Computed values

HSE run on TeSeO6 in Pnn2 (remark: doubtful: it includes the strain energy of another functional's geometry) finished: alloy formation enthalpy from the Pnna parent compounds TeO3 and SeO3 = 4.131 meV/atom
HSE run on Te3SeO12 in P2 (remark: doubtful: it includes the strain energy of another functional's geometry) finished: alloy formation enthalpy from the Pnna parent compounds TeO3 and SeO3 = 8.027 meV/atom